Computed values

r2SCAN run on O3-lithium iron(III) oxide finished: largest atomic moment = 3.88 μB, magnetisation = 0.00 T, lead of parallel spins over the best other order = -14 meV per magnetic atom; vs experiment: LiFeO2 (tetragonal, I41/amd): ordered moment 4.5 μB (for Fe, 77 K)
r2SCAN run on AlCuTi5C3 (#160) finished: largest atomic moment = 0.12 μB, magnetisation = 0.06 T, size of the spin polarisation at Fermi level = 16 %, lead of parallel spins over the best other order = 5 meV per magnetic atom